{"formula": "gas-phase dissociative ionization e⁻ + HfCp(NH2)2 → HfCp(NH2) + NH2⁺ + 2 e⁻", "xc": "PBE0-D3(BJ)//ωB97X-D3(BJ)", "remark": "not checked against measurements", "Eth (thermochemical, 0 K) [eV]": 15.48}
{"formula": "the gas-phase dissociative ionization e⁻ + SiHBrI → SiBrI + H⁺ + 2 e⁻", "xc": "CCSD(T)//ωB97X-D3(BJ)", "remark": "not checked against measurements", "Eth (thermochemical, 0 K) [eV]": 15.66}
{"formula": "gas-phase ion-pair formation e⁻ + Si(iPr)Cl2 → Si(iPr)Cl⁺ + Cl⁻ + e⁻", "xc": "B2GP-PLYP-D3(BJ)//ωB97X-D3(BJ)", "remark": "not checked against measurements", "Eth (thermochemical, 0 K) [eV]": 7.99}
{"formula": "gas-phase ion-pair formation e⁻ + [AlMe2(OiPr)]2 → AlMe2(OiPr)⁺ + AlMe2(OiPr)⁻ + e⁻", "xc": "B2GP-PLYP-D3(BJ)//ωB97X-D3(BJ)", "remark": "not checked against measurements", "Eth (thermochemical, 0 K) [eV]": 11.64}